Computed values

Pt6AgAuB2 (P6/mmm)
functional: DFT (r2SCAN)
resistivity–mean free path product along the worst axis: 12.1 ×10⁻¹⁶ Ω m²

La2PtZnIn (P21/m)
functional: DFT (r2SCAN)
resistivity–mean free path product along the worst axis: 38.9 ×10⁻¹⁶ Ω m²

ScHf₄P₅ (No. 166)
functional: DFT (r2SCAN)
resistivity–mean free path product along the worst axis: 21.1 ×10⁻¹⁶ Ω m²

Ca2Au3Zn5 (P-4m2)
functional: DFT (r2SCAN)
resistivity–mean free path product along the worst axis: 23.8 ×10⁻¹⁶ Ω m²

MgZr₄Te₈ (No. 12)
functional: r²SCAN+rVV10
resistivity–mean free path product along the worst axis: 215 ×10⁻¹⁶ Ω m²

Ti3AuAl2 (Cmmm)
functional: DFT (r2SCAN)
resistivity–mean free path product along the worst axis: 46.5 ×10⁻¹⁶ Ω m²

Ta₄Mo₃Rh (No. 47)
functional: DFT (r2SCAN)
resistivity–mean free path product along the worst axis: 12.4 ×10⁻¹⁶ Ω m²

SrLaSe₂ (No. 123)
functional: r²SCAN+rVV10
resistivity–mean free path product along the worst axis: 23.9 ×10⁻¹⁶ Ω m²

Mn3NiRh12 (P4/mmm)
functional: DFT (r2SCAN)
resistivity–mean free path product along the worst axis: 11.0 ×10⁻¹⁶ Ω m²
spin polarization of the current: -1 %

CrU₂S₆ (No. 14)
functional: DFT (r2SCAN)
resistivity–mean free path product along the worst axis: 273 ×10⁻¹⁶ Ω m²
spin polarization of the current: 95 %

TaMnSi (No. 62)
functional: DFT (r2SCAN)
resistivity–mean free path product along the worst axis: 38.2 ×10⁻¹⁶ Ω m²
spin polarization of the current: -31 %

Mg₃Pd₄Zn₄ (No. 139)
functional: DFT (r2SCAN)
resistivity–mean free path product along the worst axis: 14.3 ×10⁻¹⁶ Ω m²

YMn₂Al₂C (No. 123)
functional: DFT (r2SCAN)
resistivity–mean free path product along the worst axis: 26.1 ×10⁻¹⁶ Ω m²

UAsP (No. 129)
functional: DFT (r2SCAN)
resistivity–mean free path product along the worst axis: 343 ×10⁻¹⁶ Ω m²

LaAl₃Ge₂ (No. 194)
functional: DFT (r2SCAN)
resistivity–mean free path product along the worst axis: 21.0 ×10⁻¹⁶ Ω m²

Sr₂MgPt₂In₃ (No. 8)
functional: DFT (r2SCAN)
resistivity–mean free path product along the worst axis: 30.9 ×10⁻¹⁶ Ω m²

Ti₃Pd₂Zn₃ (No. 71)
functional: DFT (r2SCAN)
resistivity–mean free path product along the worst axis: 54.1 ×10⁻¹⁶ Ω m²

NbMo2Ge6 (C222)
functional: DFT (r2SCAN)
resistivity–mean free path product along the worst axis: 26.8 ×10⁻¹⁶ Ω m²

Ni₆SnSe₂ (No. 107)
functional: DFT (r2SCAN)
resistivity–mean free path product along the worst axis: 84.0 ×10⁻¹⁶ Ω m²
spin polarization of the current: 6 %

Ta₃Rh₅ (No. 65)
functional: DFT (r2SCAN)
resistivity–mean free path product along the worst axis: 18.2 ×10⁻¹⁶ Ω m²

NbPd₉Cu₂ (No. 123)
functional: DFT (r2SCAN)
resistivity–mean free path product along the worst axis: 14.5 ×10⁻¹⁶ Ω m²

CaCo₂SiAs (No. 107)
functional: DFT (r2SCAN)
resistivity–mean free path product along the worst axis: 18.5 ×10⁻¹⁶ Ω m²

Ti₈AgZn₃ (No. 123)
functional: DFT (r2SCAN)
resistivity–mean free path product along the worst axis: 24.3 ×10⁻¹⁶ Ω m²

Sn₃IrS₈ (No. 12)
functional: r²SCAN+rVV10
resistivity–mean free path product along the worst axis: 81.3 ×10⁻¹⁶ Ω m²